Simulation summary

GaN (gallium nitride) (R3m, rhombohedral), (0001) in-plane biaxial strain of -0.8% by DFT (r2SCAN) -> length of lattice vector a 3.156 Å, unit-cell edge length c 39.06 Å, density 6.190 g/cm3, average nearest-neighbour interatomic distance 1.937 Å, shortest Ga–X distance (X in the first shell) 1.936 Å, distance from Ga to its farthest first-shell neighbor 1.948 Å; vs experiment: unstrained GaN (zincblende, wurtzite): density 6.1 g/cm³ (300 K)
Fe₅Hf (F-43m, cubic), at 2.5 GPa by DFT (r2SCAN) -> length of lattice vector a 6.806 Å, density 9.645 g/cm3, average nearest-neighbour interatomic distance 2.539 Å, shortest Hf–X distance (X in the first shell) 2.822 Å, distance from Hf to its farthest first-shell neighbor 2.947 Å, volumetric change -1.413 %
Mo₃TiSi₂C₆ (P3m1, trigonal) by DFT (r2SCAN) -> length of lattice vector a 3.159 Å, unit-cell edge length c 16.66 Å, density 5.353 g/cm3, average nearest-neighbour interatomic distance 1.953 Å, shortest Ti–X distance (X in the first shell) 1.979 Å, distance from Ti to its farthest first-shell neighbor 2.132 Å
AuLiH₂ (R-3m, rhombohedral), uniaxial strain ε = -1.5% along [0001] by DFT (r2SCAN) -> length of lattice vector a 3.217 Å, unit-cell edge length c 14.09 Å, density 8.126 g/cm3, average nearest-neighbour interatomic distance 1.727 Å, shortest H–X distance (X in the first shell) 1.641 Å, distance from H to its farthest first-shell neighbor 1.641 Å
MgScSe2 (P4/mmm) by DFT (PBEsol) -> length of lattice vector a 3.826 Å, unit-cell edge length c 5.480 Å, density 4.704 g/cm3, average nearest-neighbour interatomic distance 2.705 Å
NbFeF₆ (Fm-3m, cubic) by DFT (PBEsol) -> length of lattice vector a 7.988 Å, density 3.425 g/cm3, average nearest-neighbour interatomic distance 1.974 Å, shortest Fe–X distance (X in the first shell) 2.028 Å, distance from Fe to its farthest first-shell neighbor 2.028 Å
Heusler Fe₂MnSi by DFT (PBEsol) -> length of lattice vector a 5.520 Å, density 7.691 g/cm3, average nearest-neighbour interatomic distance 2.390 Å; vs experiment: a = 5.663 Å (L21, 298 K)
BN (boron nitride) (P-6m2, hexagonal), at 4.5 GPa by r²SCAN+rVV10 -> length of lattice vector a 2.493 Å, unit-cell edge length c 6.002 Å, density 2.552 g/cm3, average nearest-neighbour interatomic distance 1.439 Å, shortest N–X distance (X in the first shell) 1.439 Å, distance from N to its farthest first-shell neighbor 1.439 Å; vs experiment: BN (cubic, F-43m) at ambient pressure: density 3.48 g/cm³ (theoretical full density); BN (α, hexagonal, P-6m2) at ambient pressure: a = 2.504, c = 6.661 Å